Computed values

With PBEsol ΔSCF on r²SCAN geometries, we obtain for a S–Ge defect pair (S_Si–Ge_Si) in diamond cubic silicon (charge +2, atom: S with 3 Si at 2.39 to 2.40 Å and 1 Ge at 2.59 Å, part of the defect) (remark: such values missed their lab check, which had only other elements; one k-point can split like atoms by about 0.3 eV; less sure, as charge may have moved towards the hole) a S 2p BE shift referenced to the sulfur-on-silicon defect with charge 0 of 1.12 eV. Calculations on Nb on W's site in 2H-WS2 (P63/mmc) (2H polytype, at the measured lattice, charge -1, atom: S with 2 W at 2.40 Å and 1 Nb at 2.44 Å, 2.4 Å from the defect) with r²SCAN ΔSCF (remark: such values missed their lab check, which had only other elements) yield a S 2p binding energy shift with respect to the pristine bulk of -0.77 eV, an initial-state term of ΔEB(S 2p) (defective minus perfect crystal) of -0.77 eV and a core-hole screening component of the sulfur 2p XPS chemical shift vs. the defect-free crystal of 0.00 eV. Calculations on a S–P defect pair (S_O–P_Si) in alpha-quartz silicon dioxide (P3_221, trigonal) (charge +1, atom: S with 1 P at 2.00 Å and 1 Si at 2.13 Å, part of the defect) with PBEsol ΔSCF on r²SCAN geometries (remark: such values missed their lab check, which had only other elements) yield a S 2p BE shift referenced to the sulfur-on-oxygen defect with charge 0 of 1.90 eV.